Simulation summary

According to GFN1-xTB (tight binding), PbGe8Si3 (No. 156) (at p = 2 GPa) has a volume of 24.3 Å³ per atom.
According to PET-OMat-S (machine-learned potential), InGa3As3Sb (No. 6) (lattice parameters set to InGa3P3Sb values) has a lowest optical phonon frequency at Γ (imaginary shown as negative) of 18.32 cm-1.
According to CAM-B3LYP, LuScB2O6 (R-3) (-0.5% uniaxial strain along [0001]) has a calculated electronic band gap of 9.97 eV.
According to PET-OMat-S (machine-learned potential), YAg2Si2 (I4/mmm) has a volume of 18.6 Å³ per atom.
According to PBEsol, Fr2NaGaCl6 (No. 225) has an electron band mass of 0.43 mₑ.
According to AM05, KMgP (No. 129) has a volume of 25.0 Å³ per atom.
At the SevenNet-l3i5 (machine-learned potential) level, Ca3Al3Si2NbO14 (No. 150) shows an isotropic shear modulus μ (Hill approximation) of 41.90 GPa, a VRH-averaged elastic modulus E of 110.3 GPa, a second-order elastic constant C11 of 143.5 GPa, a second-order elastic constant C12 of 65.54 GPa, a second-order elastic constant C13 of 72.30 GPa and a second-order elastic constant C33 of 211.3 GPa.
At the HSE06 level, Cd5ZnS4Se2 (No. 8) shows a unit-cell edge length a of 21.70 Å, a unit-cell parameter b of 4.156 Å, a lattice parameter c of 6.811 Å, a density ρ of 4.939 g/cm³, an average nearest-neighbor distance ⟨dNN⟩ of 2.504 Å and a conventional unit cell angle β of 90.10 deg.
According to HSE06, Al2PSb (No. 160) (uniaxial strain ∥ [0001]: +0.75%) has a unit-cell edge length a of 4.104 Å, a lattice parameter c of 40.79 Å, a density ρ of 3.462 g/cm³, an average nearest-neighbor distance ⟨dNN⟩ of 2.472 Å, a min. Al–1NN distance of 2.381 Å and a longest Al–X distance (X = first-shell neighbor) of 2.669 Å.
At the vdW-DF3-opt1 level, Ag2HfCl6 (No. 148) shows a direction-averaged hole mass mh (harmonic mean) of 1.941 mₑ.
At the PBEsol level, Sc4CO (No. 10) shows a room-temperature resistivity of 40.7 uOhm cm.
At the rVV10 level, CaAgSeI (No. 166) shows a lowest optical phonon frequency at Γ (imaginary shown as negative) of 29.40 cm-1.
In experiments on ZrSi (Pnma), the formation enthalpy is -35.3 kcal/mol (B27, 298 K). According to r2SCAN+SOC, FeB-type zirconium monosilicide has a heat of formation of -0.99 eV atom⁻¹.
According to HSE06, Al2SSe2 (Imm2) (on the lattice of Ga2SSe2) has a calculated electronic band gap of 3.28 eV.
At the PET-OMat-S (machine-learned potential) level, CoPt8 (No. 139) shows a volume of 15.2 Å³ per atom.
At the r2SCAN level, Hf2MoPd (Fm-3m) shows a volume of 17.8 Å³ per atom.
According to PBEsol+D3(BJ), SrAg5 (No. 216) (lattice parameters set to CaAg5 values) has a N(E) within ~0.2 eV of EF of 0.490 states/eV per atom.
According to PBEsol, In2Ga3AlNP5 (No. 8) has a calculated electronic band gap of 0.00 eV.
According to HISS, Ag2HgGeSe2Te2 (No. 42) (lattice parameters set to Ag2HgSnSe2Te2 values) has a calculated smallest direct gap of 0.486 eV.
According to r2SCAN, La2NiPdMn2Ge4 (No. 21) has a N(E) within ~0.4 eV of EF of 0.394 states/eV per atom, a spin polarisation of the electronic states near the Fermi level of 7.92 %, an isotropic shear modulus μ (Hill approximation) of 52.77 GPa, a VRH-averaged elastic modulus E of 134.6 GPa, a maximum zone-centre vibrational frequency of the computational cell of 244.1 cm-1 and a largest atomic spin magnetic moment of 3.879 μB.
At the HSE06 level, B6P2AsSb3 (No. 156) shows a volume of 15.0 Å³ per atom.
At the HSE06 level, Ba3S2Se (No. 164) shows a calculated electronic band gap of 2.92 eV.
At the BLYP level, Ir2CoNi (C2/m) (+1.5% uniaxial strain along [100]) shows a N(E) within ~0.2 eV of EF of 1.398 states/eV per atom, an average electron speed at the Fermi level of 3.296 10⁵ m/s, a spin polarisation of the electronic states near the Fermi level of -13.24 % and a largest atomic spin magnetic moment of 1.601 μB.
According to PBEsol, Ca4As2ClI (No. 166) has an electron band mass of 0.43 mₑ.